Computed values

Al(CH3)3 adsorbed on the Al-terminated (100) face of RuAl after preadsorption of 6.5 CH3 species per nm² (1.07 nm² cell) was studied in optB88-vdW//rev-vdW-DF2 (remark: the same calculation in rev-vdW-DF2 missed its lab check on clean surfaces; it binds differently on the clean surface), where its change in adsorption energy relative to the clean surface (positive = weaker binding) equals 0.88 eV.
the gas-phase reaction InH(NMe2)2 → In(NMe2)2 + H was studied in a collision-limit estimate on PBE0-D3(BJ) (remark: not checked against measurements), where its log10(k∞,max/s⁻¹) at 200 °C equals -13.8, its log10(k∞,max/s⁻¹) at 300 °C equals -8.5 and its log10(k∞,max/s⁻¹) at 400 °C equals -4.7.
Within r²SCAN+rVV10, WO2Cl2 adsorbed on bare Cu(111) (coverage 1.14 per nm², intact) (remark: at best metastable, as a reacted form is lower in r2SCAN+rVV10) is found to have a net Bader charge of the adsorbate of -0.19 e and an adsorbate-induced work function change of -0.16 eV.
a single Mg atom adsorbed on clean MgO(100) was studied in r²SCAN+rVV10, where its nearest-neighbor O distance at the lowest-energy site equals 2.08 Å, its height above the topmost atom of the clean surface at the most stable adsorption site equals 2.28 Å, its Bader charge at the lowest-energy site equals 0.21 e and its abs(ms) of the adatom from Hirshfeld partitioning, lowest-energy adsorption site equals 0.00 μ_B.
Within harmonic transition-state theory on RPBE//rev-vdW-DF2, the reaction RuCp2* → Ru(Cp)* + (Cp)* on Ru(10-11) (remark: the saddle is mainly another motion than the bond's breaking; the reactant is unbound in this method, so this means little) is found to have a decadic logarithm of the forward rate coefficient in s⁻¹ at 200 °C of 0.3, a decadic logarithm of the forward rate coefficient in s⁻¹ at 300 °C of 2.5 and a decadic logarithm of the forward rate coefficient in s⁻¹ at 400 °C of 4.0.
Within r²SCAN-D4//ωB97X-D3(BJ), F atom loss from gaseous GaF2I to form GaFI (remark: not checked against measurements) is found to have a bond cleavage energy at 0 K of 5.01 eV.
Within r²SCAN-D4//ωB97X-D3(BJ), the dipolar dissociation (DD) channel e⁻ + TaCl3Br2 → Cl⁻ + [TaCl2Br2]⁺ + e⁻ (gas phase) (remark: not checked against measurements) is found to have a thermochemical threshold at 0 K of 7.04 eV.
the gas-phase silylation NbCl5 + SiHCl3 → Nb(SiCl3)Cl4 + HCl was studied in ωB97M-V//ωB97X-D3(BJ) (remark: not checked against measurements), where its H(TS) − H(separated reactants) at 298 K on the singlet (S = 0) surface equals 133.0 kJ/mol.
Within CCSD(T)//ωB97X-D3(BJ), the gas-phase dissociative electron attachment e⁻ + Mo(C4H6)(CO) → Mo(CO)⁻ + 1,3-C4H6 (ligand: butadiene) (remark: not checked against measurements; some of this molecule's thresholds have a large triples correction; a ground state's spin is unsure) is found to have a thermochemical threshold at 0 K of 2.01 eV.
SiH3OC(CH3)(CHC(CH3)(O))* → SiH2OC(CH3)(CHC(CH3)(O))* + H* on Rh(111) was studied in harmonic transition-state theory on rev-vdW-DF2 (remark: this method missed its lab check on barriers; a lower, chelated state may have been missed; the path may rise further; the barrier may be far too high, as the path may not begin at the reactant's lowest pose; it probably has a faster way to split; only an estimate, as no saddle converged; a reactant or product has no intact minimum; further bonds break past the saddle), where its decadic logarithm of the forward rate coefficient in s⁻¹ at 200 °C equals 2.6, its decadic logarithm of the forward rate coefficient in s⁻¹ at 300 °C equals 4.6 and its decadic logarithm of the forward rate coefficient in s⁻¹ at 400 °C equals 6.0.
Within ωB97M-V without VV10//ωB97X-D3(BJ), gaseous HfCpCl3 (name: trichloro(cyclopentadienyl)hafnium) is found to have a permanent electric dipole moment of 4.24 D.
Within optB88-vdW//rev-vdW-DF2, the reaction SiH2N(CH3)2* → SiHN(CH3)2* + H* on Si-terminated ZrSi2(021) (axes c < a < b) (remark: not checked against measurements) is found to have a reaction energy with each species adsorbed separately of -0.20 eV.
Within r²SCAN + transition-state theory, H interstitial in amorphous Ga-Zn-O (Ga:Zn = 2:1) (mean over samples) (remark: a learned potential made the glass; the activation energy is too high, to judge by measurements) is found to have a log10 diffusion coefficient (cm²/s) of the defect with charge +1 at T = 100 °C of -17.6, a log10 diffusion coefficient (cm²/s) of the defect with charge +1 at T = 200 °C of -14.2, a log10 diffusion coefficient (cm²/s) of the defect with charge +1 at T = 300 °C of -12.0 and a log10 diffusion coefficient (cm²/s) of the defect with charge +1 at T = 400 °C of -10.4.
Within DD-PBE0 on HSE06 geometries, Sb on Al's site in α-Al2O3 in R-3c (charge +1, spin 1/2, about C3 symmetry, nucleus: Sb with 6 O at 2.03 to 2.11 Å, part of the defect and with the most spin) (remark: this charge is never the stable one) is found to have an e²qQ/h for ¹²¹Sb of 8.21 MHz and an atomic spin population (Voronoi partitioning) of 0.341 electrons.
An In atom (bonded to 5 O and 1 H; to 6 O without the defect; 2.37 Å from the defect) at an O vacancy holding two H (charge +2; as one H on metal and a hydroxyl; the missing O was bonded to 3 In and 1 Zn; nearest metals Zn at 1.8 Å, In at 2.1 Å, In at 2.4 Å, In at 2.4 Å and Ga at 3.8 Å) in a-In–Ga–Zn–O with cation ratio In:Ga:Zn = 2:1:1 was studied in HSE06 on r²SCAN geometries (remark: such values missed their lab check, which had only other elements; a learned potential made the glass), where its ¹¹⁵In quadrupolar coupling constant C_Q equals 231 MHz.
Ga(OH)2(H2O)–AsH2 + H2O (aqueous Ga–As cleavage, GaAs cluster model) (no further explicit waters, etchant at 1 mol/L, hydrolysis) was studied in ωB97M-V/SMD//B3LYP-D4 (remark: this method missed its lab check; no saddle was found, so a constrained structure stands in for it; includes the metal's uptake of water; the metal may hold too few waters), where its relative electronic energy of TS2 (Ga-As scission, separated reactants as zero) equals 61.2 kJ/mol.
Ga-site Li in gallium nitride (charge +1, spin 3/2, about Cs symmetry, nucleus: Ga with 4 N at 1.93 to 1.95 Å, 1.95 Å from the atom with the most spin, mean of 2 alike) was studied in HSE06 hybrid DFT (remark: a lower, rearranged state exists; the ground state is unsure; the isotropic part lacks core polarization), where its isotropic hyperfine parameter a(⁶⁹Ga) equals -39.7 MHz and its axial hyperfine coupling constant b of ⁶⁹Ga (with A∥ = a + 2b) equals 1.19 MHz.
Within HSE06 on r²SCAN geometries, a Zn atom (bonded to 4 O; to 5 O without the defect; 3.58 Å from the defect) at an O vacancy holding two H (charge 0; as two H on metals; the missing O was bonded to 1 In, 1 Ga and 2 Zn; nearest metals Zn at 1.9 Å, Ga at 1.9 Å, Zn at 2.2 Å, In at 2.8 Å and Ga at 3.4 Å) in a-In–Ga–Zn–O with cation ratio In:Ga:Zn = 3:1:2 (remark: such values missed their lab check; a learned potential made the glass) is found to have a zinc-67 quadrupolar coupling C_Q of 17.4 MHz.
Within ωB97M-V without VV10//ωB97X-D3(BJ), gaseous Cu(hfac)(vtms) (name: (hexafluoroacetylacetonato)(vinyltrimethylsilane)copper) is found to have a permanent electric dipole moment of 3.88 D.
An N atom (in C16H41HfN4; bonded to 2 C and Hf; N-C 1.46 Å, N-Hf 2.11 Å) of reacted Hf(NEt2)4 (turned into C16H41HfN4 (with H from the slab, on O)) on α-cristobalite SiO2(101) with 4.9 single silanols per nm² (coverage 0.61 per nm²) was studied in r²SCAN on r²SCAN+rVV10 geometries (remark: other products may be lower), where its ground-state q_Bader(N) equals -1.27 e, its final-state Bader charge of N, including the core-hole charge equals -1.20 e and its change in adsorbate Bader electron population from the ground state to the core-hole state (overestimates electron transfer) equals 0.09.
Within DFT-LDA, wurtzite-structure GaN with 8.33% of its cation sites occupied by B ((0001) film at +2% biaxial strain, one quasi-random Ga44B4N48 cell) (remark: not checked against measurements) is found to have a k_t² of 2.4 %.
Within RPBE, Ge in Fd-3m (in shear on (111) along [1-10], other stresses relaxed) is found to have a Cauchy shear stress at 1.4% shear strain of 0.52 GPa, a Cauchy shear stress at 3.5% shear strain of 1.30 GPa, a Cauchy shear stress at 7% shear strain of 2.53 GPa, a Cauchy shear stress at 10.5% shear strain of 3.61 GPa, a Cauchy shear stress at 14% shear strain of 4.49 GPa and a Cauchy shear stress at 17.5% shear strain of 5.18 GPa.
Gd_Al at the 180° (10-10) domain wall in wurtzite AlN (the zigzag inversion boundary IDB*, charge 0, one defect per 93 Å² of wall, wall moving held flat) was studied in HSE06 on r²SCAN+rVV10 geometries (remark: not checked against measurements), where its Ea for the wall step through the defect, easier direction equals 3.276 eV, its harder-direction activation barrier for a domain-wall step across the defect equals 3.385 eV, its overall energy barrier for the domain wall to pass the defect, easier direction equals 3.367 eV, its highest overall energy barrier for domain-wall motion past the defect in the harder direction equals 3.399 eV and its total barrier to moving the same area of domain wall with no defect present equals 3.071 eV.
Within DFT (PBEsol), the Hf monovacancy on the Si termination of FeB-type HfSi(110) (top atoms shifted to the lowest form found in the cut's own cell) (remark: not checked against measurements) is found to have an E_form^eff (T = 300 °C, vs. bulk crystal at exact stoichiometry) of 0.55 eV.
Within transition-state theory on rev-vdW-DF2//r²SCAN+rVV10, the reaction AlMe* → Al* + Me* (further dissociation; following AlMe3 → AlMe2* + Me* and then AlMe2* → AlMe* + Me*; the grafted Al is bonded to four Mo of the surface) on clean Mo(110) (1.12 nm² cell) (remark: not checked against measurements) is found to have a base-10 logarithm of the barrier-crossing rate constant in s⁻¹ at 100 °C of 2.2, a base-10 logarithm of the barrier-crossing rate constant in s⁻¹ at 200 °C of 4.2, a base-10 logarithm of the barrier-crossing rate constant in s⁻¹ at 300 °C of 5.5 and a base-10 logarithm of the barrier-crossing rate constant in s⁻¹ at 400 °C of 6.4.
Within r²SCAN+rVV10, a surface Ir atom (bonded to O and 9 Ir, and to Cl of the adsorbate; 1.2 Å below the adsorbate-free surface's top heavy atom; one of 3 alike) beside reacted ClF3 (split into Cl (on Ir) and 3 × F (on Ir)) on Ir(111)-(2×2) with 0.25 ML of O in fcc sites (coverage 0.98 per nm²) (remark: other products may be lower) is found to have a length of the Ir–O bond of 2.04 Å, a lower end of the Ir–Ir bond-length range of 2.63 Å, a longest Ir–Ir bond of 2.83 Å and an Ir–Cl bond length to the adsorbate of 2.50 Å.
Within scalar-relativistic r²SCAN, a two-atom system of uncharged He and Hf in free space (lowest electronic state found, classical scattering by the repulsive part of the potential, Hf striking He at rest, by laboratory energy) (remark: not checked against measurements) is found to have a nuclear stopping cross section at 4559 eV of 337 eV Å², a nuclear stopping cross section at 13678 eV of 521 eV Å², a nuclear stopping cross section at 45593 eV of 745 eV Å² and a nuclear stopping cross section at 136780 eV of 903 eV Å².
The band of the Ge-Si stretch of SiH3 bonded to Ge (mixed with the motion of the slab's own bonds; one mode per cell) at the reacting site after the step SiH4(g) → SiH3* + H* (at neighbouring atoms of two dimers in one row (bare Ge and bare Ge)) on adsorbate-free Si(001)-(2x1) (2.4 nm² cell) was studied in rev-vdW-DF2 (remark: the product may have lower forms), where its average length of the bonds undergoing the stretching vibration equals 2.387 Å.
a two-atom system of uncharged Y and Lu in free space (lowest electronic state found, head-on collision, by centre-of-mass energy) was studied in scalar-relativistic ωB97M-V (remark: not checked against measurements), where its closest-approach distance at 1000 eV equals 0.690 Å and its closest-approach distance at 3000 eV equals 0.511 Å.
the gas-phase reaction Ga(NHMe)3 → GaH(NHMe)2 + HN=CH2 was studied in PBE0-D3(BJ) (remark: not checked against measurements), where its Δ‡H at 298 K (one step) equals 193.0 kJ/mol and its ΔS‡ (298 K, 1 bar), one step equals -22 J/(mol K).
substitutional P on the Se site in freestanding 1T-SnSe2 monolayer was studied in dielectric-dependent range-separated hybrid r²SCAN (remark: the same atoms are lower as another defect; such values missed their lab check), where its ε(+/-) − Ev equals 1.28 eV, its Ec − ε(+/-) equals 1.08 eV and its position of the +1/-1 defect transition level relative to E_vac equals -5.76 eV.
Within r²SCAN+rVV10, cerium substituted on the hafnium site at the 180° domain wall on (010) in ferroelectric Pca2_1 Hf0.5Zr0.5O2 (with the tetragonal pattern reversed and the polar layers in register, which is locally Pbca, cations ordered in planes that alternate along c, charge 0, defect at (0, 0, 0) of the non-polar parent's cell, one defect per 53 Å² of wall, wall moving with oxygen crossing the cation plane) (remark: not checked against measurements) is found to have an Ea for the wall step through the defect, easier direction of 0.796 eV, a harder-direction activation barrier for a domain-wall step across the defect of 0.853 eV, an overall energy barrier for the domain wall to pass the defect, easier direction of 0.835 eV, a highest overall energy barrier for domain-wall motion past the defect in the harder direction of 0.853 eV and a total barrier to moving the same area of domain wall with no defect present of 0.743 eV.